DFT results

formula & symmetry & system & functional & remark & result \\
\hline
NiSi & Pnma & cleavage on the (101) plane, MnP-type structure, axes b < a < c, cut between atomic planes 0.71 Å apart, with Si outermost on both sides & PBEsol on rescaled r2SCAN geometries & not checked against measurements & relaxed cleavage energy (sum over both faces, 1×1 cell) 4.04 J m-2; sum of the unrelaxed surface energies of the two cleavage faces (γ_1 + γ_2) 4.37 J m-2; peak cohesive stress in unrelaxed cleavage, approximated by the stress at r2SCAN's peak-stress opening 32.7 GPa \\
WSi2 & I4/mmm & cleavage on the (110) plane, C11b structure, cut between atomic planes 2.27 Å apart, with W and Si outermost on both sides & RPBE on rescaled r2SCAN geometries & not checked against measurements & relaxed cleavage energy (sum over both faces, 1×1 cell) 4.27 J m-2; sum of the unrelaxed surface energies of the two cleavage faces (γ_1 + γ_2) 4.55 J m-2; peak cohesive stress in unrelaxed cleavage, approximated by the stress at r2SCAN's peak-stress opening 35.6 GPa \\
Cu (copper) & No. 225 & brittle cleavage along a (111) sheet of Ge solutes occupying Cu lattice sites, germanium sheet concentration 4.52/nm², equivalent to 1 in every 4 primitive planar cells, neutral supercell, split at an interlayer distance of 2.06 Å & RPBE on rescaled r2SCAN geometries & not checked against measurements & relaxed work of separation W_sep (both surfaces combined) 1.767 J m-2 \\
Ru (ruthenium) & No. 194 & brittle cleavage along a (0001) sheet of Be solutes occupying Ru lattice sites, beryllium sheet concentration 3.95/nm², equivalent to 1 in every 4 primitive planar cells, neutral supercell, split at an interlayer distance of 2.13 Å & r2SCAN & not checked against measurements & relaxed work of separation W_sep (both surfaces combined) 5.23 J m-2 \\
HfO2 (hafnium oxide) & No. 14 & cleavage along the (100) plane, baddeleyite-type, setting with a < b < c and β = 100°, cut at an interlayer spacing of 0.72 Å, O termination on both faces & PBEsol on rescaled r2SCAN geometries & not checked against measurements & relaxed cleavage energy (sum over both faces, 1×1 cell) 3.62 J m-2; sum of the unrelaxed surface energies of the two cleavage faces (γ_1 + γ_2) 4.65 J m-2; peak cohesive stress in unrelaxed cleavage, approximated by the stress at r2SCAN's peak-stress opening 39.0 GPa \\
Al3Pd2 & No. 164 & cleavage along the (0001) plane, D513 structure, cut between atomic planes 1.50 Å apart, with Al outermost on both sides & r2SCAN+rVV10 on r2SCAN geometries & not checked against measurements & relaxed cleavage energy (sum over both faces, 1×1 cell) 3.56 J m-2; sum of the unrelaxed surface energies of the two cleavage faces (γ_1 + γ_2) 3.69 J m-2; peak cohesive stress in unrelaxed cleavage, approximated by the stress at r2SCAN's peak-stress opening 22.1 GPa \\
Al (aluminum) & No. 225 & brittle cleavage along a (111) sheet of Si solutes occupying Al lattice sites, silicon sheet concentration 3.63/nm², equivalent to 1 in every 4 primitive planar cells, neutral supercell, split at an interlayer distance of 2.30 Å & r2SCAN & not checked against measurements & relaxed work of separation W_sep (both surfaces combined) 1.792 J m-2 \\
Rh & Fm-3m & cleavage through a sheet of Si on Rh sites in the (111) plane, 4.0 Si per nm² or 1 per 4 primitive cells of the plane, neutral cell, cut between atomic planes 2.19 Å apart & r2SCAN & not checked against measurements & relaxed work of separation W_sep (both surfaces combined) 4.25 J m-2 \\
Ir (iridium) & No. 225 & cleavage along the (100) plane, fracture between adjacent planes of atoms initially 1.92 Å apart & RPBE on rescaled r2SCAN geometries & not checked against measurements & relaxed cleavage energy (sum over both faces, 1×1 cell) 5.31 J m-2; sum of the unrelaxed surface energies of the two cleavage faces (γ_1 + γ_2) 5.55 J m-2; peak cohesive stress in unrelaxed cleavage, approximated by the stress at r2SCAN's peak-stress opening 42.3 GPa \\
Co & P63/mmc & cleavage through a sheet of Se on Co sites in the (0001) plane, 4.78 Se per nm² or 1 per 4 primitive cells of the plane, neutral cell, cut between atomic planes 1.98 Å apart & RPBE on rescaled PBEsol geometries & not checked against measurements & relaxed work of separation W_sep (both surfaces combined) 2.28 J m-2 \\
Pt (platinum) & No. 225 & cleavage along the (110) plane, fracture between adjacent planes of atoms initially 1.39 Å apart & PBEsol on rescaled r2SCAN geometries & not checked against measurements & relaxed cleavage energy (sum over both faces, 1×1 cell) 4.62 J m-2; sum of the unrelaxed surface energies of the two cleavage faces (γ_1 + γ_2) 4.92 J m-2; peak cohesive stress in unrelaxed cleavage, approximated by the stress at r2SCAN's peak-stress opening 30.9 GPa \\
TiN (titanium nitride) & No. 225 & cleavage along the (211) plane, titanium and nitrogen in the top layer of each fracture surface, split between planes spaced 0.86 Å apart & r2SCAN+rVV10 on r2SCAN geometries & not checked against measurements; r2SCAN probably overstates the clean faces' magnetism & relaxed cleavage energy (sum over both faces, 1×1 cell) 6.61 J m-2; sum of the unrelaxed surface energies of the two cleavage faces (γ_1 + γ_2) 8.66 J m-2; peak cohesive stress in unrelaxed cleavage, approximated by the stress at r2SCAN's peak-stress opening 55.8 GPa \\